According to LAK on r²SCAN geometries, an O atom (bonded to 2 In and 2 Zn at 1.92 to 2.20 Å) in amorphous multicomponent oxide with In, Ga and Zn cations in a mole ratio of 1:1:4 (defect-free, quenched sample 6) (remark: such values missed their lab check; a learned potential made the glass) has a NQCC C_Q for ¹⁷O of 1.13 MHz.